DFT results

Calculations on outward diffusion of H at the Al-terminated Al3Ta(110) surface (1.4 H atoms/nm², from its most stable site 2.15 to 5 Å deep to that up to 2.15 Å deep, no tunneling) with RPBE + harmonic transition-state theory on rescaled rev-vdW-DF2 geometries and vibrations (remark: not checked against measurements) yield a log₁₀(k/s⁻¹) at 200 °C of 9.3, a log₁₀(k/s⁻¹) at 300 °C of 9.9 and a log₁₀(k/s⁻¹) at 400 °C of 10.4.

Calculations on HBr adsorbed on GaAs(110) with one OH on each top Ga and one H on each top As (undissociated, 0.74 molecules/nm²) with r²SCAN+rVV10 (remark: the surface is metastable, as it has a lower form; at best metastable, as a reacted form is lower in r2SCAN+rVV10) yield a closest H···Br hydrogen-bonding contact, surface O-H as donor of 2.59 angstrom and a largest-magnitude change in Br-H bond length on adsorption (signed) of 0.009 angstrom.

Calculations on the reaction Ni(Cp)* + H* → Ni* + CpH* on Ni(111) with harmonic transition-state theory on rev-vdW-DF2 (remark: this method missed its lab check on barriers; the saddle is only one stage's, and another may be higher; DFT didn't follow the whole path) yield a log10(k$_{f}$/s⁻¹) at 200 °C, per site at unit coverages of 0.9, a log10(k$_{f}$/s⁻¹) at 300 °C, per site at unit coverages of 2.9, a log10(k$_{f}$/s⁻¹) at 400 °C, per site at unit coverages of 4.3 and a log10 of the reverse rate constant in s⁻¹ at 300 °C, per site at unit coverages of 10.9.

With RPBE//r²SCAN+rVV10, we obtain for the reaction H(g) + H* → H2(g) (abstraction by a radical) at a surface N atom on InN(000$\bar{1}$):H (H coverage of 3/4 monolayer, surface supercell of 1.30 nm²) (remark: r2SCAN+rVV10 missed its lab check on barriers; a lower path may exist) an activation barrier relative to the adsorbed state of 0.18 eV, a TS energy vs. separated reactants of 0.23 eV, a reverse barrier height with respect to the products in their adsorbed state of 0.25 eV and an overall activation energy, largest rise from any state to a later one, with desorption included of 0.23 eV.

Calculations on an O atom (bonded to 1 Ga and 2 Zn; 3.28 Å from the defect) at an O vacancy holding one H (charge +1; as H on metal; the missing O was bonded to 1 Ga and 3 Zn; nearest metals Zn at 1.7 Å, Zn at 2.0 Å, Ga at 2.1 Å, Zn at 2.9 Å and Ga at 3.4 Å) in Ga-Zn-O in the amorphous phase (Ga:Zn at. ratio 1:1) with r2SCAN (remark: not checked against measurements; a learned potential made the glass; without the cell's charged background, about 0.2 eV higher per unit of positive charge; with the core hole its sign may differ) yield an initial-state oxygen 1s core-electron binding energy minus its mean value in the film without defects of -0.19 eV and an initial-state chemical shift of the O 1s XPS binding energy from the same atom's defect-free value of 0.21 eV.

Calculations on a Si atom (bonded to 3 Si at 2.35 to 2.37 Å and 1 Ge at 2.39 Å; 3.9 Å from the defect's centre; 7.3 Å into the Si0.75Ge0.25 from the Si0.75Ge0.25/SiO2 interface at the channel's upper face) at a Si vacancy (charge 0; spin moment 2 μB; 7.3 Å into the Si0.75Ge0.25 from the Si0.75Ge0.25/SiO2 interface at the channel's upper face) in a stack of HfO2/SiO2 on Si0.75Ge0.25(001) strained to Si with r²SCAN ΔSCF on HSE06 geometries (remark: atoms' shifts narrowly missed their lab check; one small model of the interface; the alloy is an ordered stand-in; the mean of any spin-split line; the frozen core made Si's shifts 12% too large in test molecules) yield a Si 2p CLS vs. the mean BE in the defect-free Si$_{0.75}$Ge$_{0.25}$ interior of -0.13 eV.

With PBEsol ΔSCF on r²SCAN+rVV10 geometries, we obtain for a C atom (bonded to H, N and C; C-N 1.35 Å, C-C 1.38 Å) of intact adsorbed pyridine on AlN(0001), with three F for every four top Al atoms (coverage 1.00 per nm²) (remark: its lab check passed, but had no case like this; the slab has an unscreened polarization field; the slab's own field lowers the top's lines by roughly 0.55 eV against the substrate's; a bond of the surface opens) a C 1s binding energy (referenced to the vacuum level of the adsorbate-free surface, calibrated to one measured line) of 291.51 eV.

With HSE06 on r²SCAN geometries, we obtain for an O atom (bonded to 4 In; 3.40 Å from the defect) at interstitial H (charge +1; as a hydroxyl; nearest metals Ga at 2.7 Å, In at 2.7 Å, In at 2.8 Å, In at 2.9 Å and In at 3.0 Å) in amorphous In-Ga-Zn oxide (In:Ga:Zn = 4:1:1) (remark: such values missed their lab check; a learned potential made the glass; includes a lasting rearrangement of the glass) a ¹⁷O C_Q of 3.07 MHz.

With PBEsol with a finer k-mesh on r²SCAN+rVV10 geometries, we obtain for a shorted capacitor of polar (Pca21) HfO2 (111) between Ru(0001) electrodes (6 cation planes thick, hcp Ru strained to fit the film, abrupt single-domain model, polarization counted from cubic fluorite, with 1 O added for each outermost cation at its top interface) (remark: not checked against measurements) an up-polarity energy with respect to down polarity of -0.48 J/m^2.

With r²SCAN+rVV10 with HSE06 band edges, we obtain for a phosphorus atom occupying a lead lattice site in rock-salt lead selenide in #225 (growth conditions chosen to minimise the dopant's formation energy, chemical potentials of 0 eV (P) and -0.97 eV (Pb) referenced to the elements) (remark: not checked against measurements) a formation energy (charge +1, Fermi level at VBM) of 0.93 eV, a formation energy (charge -1, Fermi level at VBM) of 2.90 eV and a defect formation energy at mid-gap of 1.29 eV.

Calculations on an O atom (bonded to 3 In and 1 Zn; 2.87 Å from the defect) at an O vacancy (charge +2; the missing O was bonded to 2 In, 1 Ga and 1 Zn; nearest metals Zn at 2.3 Å, In at 2.5 Å, In at 2.7 Å, Ga at 2.9 Å and In at 3.1 Å) in a-In–Ga–Zn–O with cation ratio In:Ga:Zn = 3:1:1 with LAK on r²SCAN geometries (remark: such values missed their lab check; a learned potential made the glass) yield a ¹⁷O C_Q of 1.34 MHz.

With r2SCAN, we obtain for 3C-SiC (F-43m) with Ti on 6.25% of the Si sites (3.0×10²¹ cm⁻³) (periodic array of neutral dopants, at the undoped r2SCAN lattice, no spin-orbit coupling) (remark: not checked against measurements) an ε̄ − E$_{V}$ of the second-lowest Ti d level in the conduction band of 4.39 eV, an E − E$_{V}$ at the bottom of the second-lowest Ti d conduction-band level of 4.10 eV, an upper edge of the second-lowest titanium d level in the conduction band above the valence-band maximum of 4.67 eV, an electron filling of the second-lowest Ti d-derived level in the conduction band of 0.0 % and a localisation on Ti of the next-to-lowest Ti d level in the conduction band of 46 %.

With HSE06, we obtain for substitutional nitrogen next to substitutional aluminum in cubic diamond (carbon) (lowest-energy structure taken separately for each charge) a defect level E(0/-1) − E$_{v}$, hydrostatic strain with ΔV/V₀ = -1.5% of 4.876 eV, a defect level E(0/-1) − E$_{v}$, hydrostatic strain with ΔV/V₀ = +1.5% of 4.694 eV, a defect level (0/-1) above E$_{v}$ with -2% biaxial strain in the (001) plane, in the energetically preferred orientation of 4.591 eV, a defect level (0/-1) above E$_{v}$ with +2% biaxial strain in the (001) plane, in the energetically preferred orientation of 4.193 eV, a thermodynamic transition level (0/-1) relative to the valence band maximum, uniaxial stress along [110] giving -1% strain, energetically preferred orientation of 4.726 eV and a thermodynamic transition level (0/-1) relative to the valence band maximum, uniaxial stress along [110] giving +1% strain, energetically preferred orientation of 4.567 eV.

With ωB97X-D3(BJ), we obtain for gaseous SnCl3(hfac)⁻ (doublet, anion of: trichloro(hexafluoroacetylacetonato)tin) a zero point energy (ZPE) of 1.887 eV.

With r²SCAN on HSE06 geometries, we obtain for a lanthanum atom occupying a zirconium lattice site in zircon-type ZrSiO$_{4}$ (charge +1, spin 1, about C1 symmetry, nucleus: Zr with 8 O at 2.05 to 2.31 Å, 2.11 Å from the atom with the most spin) (remark: the defect's images may have set the spin's place; the isotropic part lacks core polarization; in a test radical the isotropic part was over 25% off the all-electron value) a ⁹¹Zr dipolar hyperfine term T (A∥ = a$_{iso}$ + 2T) of 0.21 MHz.

Calculations on outward diffusion of N at the Pt(111) surface (the most weakly bound atom of an adsorbed layer of 10.6 N atoms/nm² (5 per cell), with the others left on the surface, from its most stable site up to 2.15 Å deep to that on the surface) with rev-vdW-DF2 (remark: not checked against measurements) yield a zero-point-exclusive overall barrier height of 1.37 eV, a zero-point energy correction to the barrier of -0.03 eV and a rate prefactor ν at 300 °C of 8.4e+12 s⁻¹.

Calculations on NiCl on δ-Ni$_{2}$Si(100) in the b < a < c setting, Ni-terminated, precovered with H (11.5 nm⁻²) (lateral cell area: 1.05 nm²) with r²SCAN+rVV10//rev-vdW-DF2 (remark: the same calculation in rev-vdW-DF2 missed its lab check on clean surfaces) yield a formation energy w.r.t. Ni(s) + HCl(g) + H$_{2}$(g) of -1.15 eV and a change in adsorbate binding energy from the clean surface (positive = weakened, negative = strengthened) of 0.30 eV.

Calculations on a free-standing Hf$_{0.5}$Zr$_{0.5}$O$_{2}$ slab (parent phase: monoclinic P21/c, orientation: ($\bar{1}$11), cation layers: 6) (Hf–Zr alternating planes, no adsorbates, 1 Mg_Hf + 1 V_O / 44 Å², dopants in the outermost cation layer) with LDA on r²SCAN+rVV10 geometries (remark: the same calculation in r2SCAN+rVV10 missed its lab check) yield a segregation energy from the film center, negative if favorable of -1.781 eV per Mg.

With r²SCAN on PBEsol geometries, we obtain for Br randomly substituted for Rh in Rh (rhodium) in #225 (concentration of 5.8 per 100 host sites) an approximate Rh share of the projected DOS at the Fermi level of 99 % and an approximate Br share of the projected DOS at the Fermi level of 1 %.

With PBE0-D3(BJ)//ωB97X-D3(BJ), we obtain for the protonolysis reaction Nb(OH)2F3(g) + H2O(g) → Nb(OH)3F2(g) + HF(g) (remark: the same calculation in ωB97M-V missed its lab check on activation energies; the saddle lies below the separated products; a lower saddle may exist) an activation enthalpy at 298 K relative to the separated reactants on the singlet surface of 5.6 kJ mol⁻¹.

Calculations on the aqueous cleavage of the Si-O bond of Si-OH at a corner of the cage Si4O6, whose other corners bear H (a cluster model of SiO2) by H3PO4 (explicit solvation by 3 further H2O, 1 mol dm⁻³ etchant, by an associative mechanism) with r²SCAN-D4/SMD//B3LYP-D4 (remark: this method missed its lab check) yield a free energy of the pre-reaction complex with respect to the isolated reactants at 25 °C of 3.9 kJ mol⁻¹ and a Gibbs free energy of the first transition state (Si-O bond formation) relative to the separated reactants at 25 °C of 36.9 kJ mol⁻¹.

With HSE06, we obtain for Au on Si's site in 4H-SiC in P63mc (4H polytype, charge -1, spin 1, on the hexagonal site of Si, about Cs symmetry, nucleus: Si with 4 C at 1.83 to 1.89 Å, 3.16 Å from the atom with the most spin, mean of 2 alike) (remark: the ground state is unsure) a Voronoi spin population of the atom of 0.003 electrons, a spin-up minus spin-down s occupation in the atom's PAW sphere of -0.002 electrons, an atomic p spin population ρ$_{p}$ (PAW sphere) of -0.004 electrons and a d-orbital spin population in the atom's PAW sphere of 0.006 electrons.

Calculations on the etch step (*N)3SiF + FNO(g) → (*N)2SiF2 + *N(NO) (FNO breaking the Si-N back bond) on F/NH-terminated a-Si$_{3}$N$_{4}$ (4.3 F/nm², 4.3 NH/nm²) (at the Si atom initially bonded to one F (1.58 Å) and three N (1.73, 1.77, 1.80 Å), 1.77 Å bond cleaved, 1.16 nm² surface cell) with transition-state theory on RPBE//r²SCAN+rVV10 (remark: r2SCAN+rVV10 missed its lab check on barriers; a lower path may exist; its edge-sharing tetrahedra may be unusually reactive; one patch of a glass that a learned potential made; one site of one small amorphous model; the saddle may be that of another motion; the surface is metastable, as it has a lower form) yield a log10 reaction rate (s⁻¹ per free site, from gas, 1 Torr, 25 °C) of -14.1, a log10 reaction rate (s⁻¹ per free site, from gas, 1 Torr, 250 °C) of -7.7 and a log10 reaction rate (s⁻¹ per free site, from gas, 1 Torr, 600 °C) of -4.1.

With rev-vdW-DF2//r²SCAN+rVV10, we obtain for the reaction O-H* + O-ZnCl* → (O)2Zn* + HCl (later ligand exchange; following O-H* + ZnCl2 → O-ZnCl* + HCl; the grafted Zn is bonded to one O and one OH of the surface) on hydroxylated wurtzite-phase ZnO(0001) surface, with 5.6 bridging OH per nm² (lateral cell size 1.08 nm²) (remark: r2SCAN+rVV10 missed its lab check on barriers; the polar slab has an unscreened field; the saddle may be that of another motion) a barrier height ΔE‡ of 2.35 eV, a back-reaction barrier from the surface-bound products of 0.11 eV and an overall activation energy (maximum energy increase from any state to any later state, including desorption) of 2.61 eV.

With RPBE on r²SCAN+rVV10 geometries, we obtain for a polar o-phase (Pca21) Hf$_{0.5}$Zr$_{0.5}$O$_{2}$ (001) layer between two grounded Si-terminated CoSi$_{2}$ (001) contacts (8 cation planes thick, ordered alloy, fluorite-type CoSi2 strained to fit the film, abrupt single-domain model, polarization counted from cubic fluorite, with 1/2 N added for each outermost cation at its top interface, polarized toward the top interface) (remark: not checked against measurements; the electrode is strained by up to 5.1%) an internal electric field along the film normal (positive along the polarization) of -2.4 MV/cm.

Calculations on an In atom (neighbours O at 2.05, 2.11, 2.17, 2.25, 2.27 and 2.55 Å; nearest metal Zn at 3.14 Å; 2.74 Å from the defect) at interstitial H (charge +1; as a hydroxyl; nearest metals Zn at 2.4 Å, In at 2.6 Å, In at 2.7 Å, Zn at 2.9 Å and Zn at 3.0 Å) in a-In–Ga–Zn–O with cation ratio In:Ga:Zn = 1:1:2 with r2SCAN (remark: such values missed their lab check, which had only other elements; a learned potential made the glass) yield an indium-115 quadrupolar coupling C_Q of -337 MHz and an EFG asymmetry parameter η of 0.83.

With HSE06, we obtain for Zn migration by the vacancy mechanism in CaF2 in Fm-3m (path: the lowest for long-range travel, on Ca's site, paired with a vacancy of Ca, charge -2) (remark: a rival form or path lies close; not checked against measurements) a migration volume (positive if pressure raises the barrier) of 13.3 Å3, a strain derivative of the migration barrier for biaxial strain in the (001) plane (tensile positive), minimum over orientations of -164 meV/%, a highest slope of migration energy vs. tensile biaxial strain in the (001) plane among hop orientations of -34 meV/%, a smallest signed change in migration barrier per unit tensile strain over all orientations, uniaxial stress along [110] of -71 meV/% and a (∂E$_{m}$/∂ε)_max over orientations, uniaxial stress along [110], tension positive of 43 meV/%.

Calculations on an yttrium atom occupying a zirconium lattice site next to an aluminum atom occupying a zirconium lattice site in HfZrO$_{4}$ (HZO) in #7 (polar orthorhombic phase, Hf and Zr in alternate (001) planes, charge -1, spin 1/2, about C1 symmetry, nucleus: Hf with 7 O at 2.06 to 2.32 Å, 3.58 Å from the atom with the most spin) with DD-PBE0 on HSE06 geometries (remark: this charge is never the stable one) yield a Voronoi spin population of the atom of -0.001 electrons.

With r²SCAN+rVV10, we obtain for monoclinic (P21/c) HfO2 with Ba on 6.25% of the cation sites and compensating vacancies on 3.12% of the O sites (clamped to the polar phase's (001) plane at +2% biaxial strain, in its own lowest orientation, one quasi-random Hf30Ba2O62 cell) (remark: not checked against measurements; the monoclinic phase is strongly distorted) an energy referenced to the polar Pca21 film of -27.8 meV per formula unit.

Calculations on an In atom (bonded to 6 O; 3.10 Å from the defect) at interstitial H (charge -1; as H on metal; nearest metals In at 1.8 Å, Zn at 2.5 Å, Ga at 2.9 Å, In at 3.1 Å and Ga at 3.1 Å) in amorphous InGaZnO$_{4}$ quenched at 3 K/ps with HSE06 on r²SCAN geometries (remark: such values missed their lab check, which had only other elements; a learned potential made the glass; usually not the lowest form at this charge; includes a lasting rearrangement of the glass) yield an indium-115 quadrupolar coupling C_Q of -269 MHz.

With r²SCAN molecular dynamics, we obtain for a recoiling Sb atom in Sb2Te3 (tetradymite structure, bonded to 6 Te, 140-atom cell at 0 K, at r2SCAN+rVV10's lattice, kicked along [-0.49 -0.51 1 -0.26], 24° from pointing at a bonded neighbour, on a line that passes 1.3 Å from the Te atom 2.9 Å ahead) (remark: not checked against measurements; from the kinematics of one head-on collision with a free atom) a threshold H ion energy for any lasting displacement damage of 384 eV, a threshold He ion energy for any lasting displacement damage of 101 eV, a threshold B ion energy for any lasting displacement damage of 41.7 eV, a threshold F ion energy for any lasting displacement damage of 26.8 eV, a threshold Ar ion energy for any lasting displacement damage of 16.8 eV and a threshold As ion energy for any lasting displacement damage of 13.3 eV.

Calculations on Tc on Al's site in α-Al2O3 in R-3c (net spin 2 μB at charge 0 and 1 μB at charge -1) with DD-r²SCAN (remark: such values missed their lab check) yield an E$_{em}$ for electron capture at q = 0 (vertical, if radiative) of 2.46 eV, an E$_{abs}$ for electron photoemission to the conduction band from q = -1 (vertical) of 4.73 eV, a vertical photoluminescence energy for hole capture at charge -1 of 5.42 eV and a vertical absorption energy for exciting a valence band electron to the defect at charge 0 of 7.69 eV.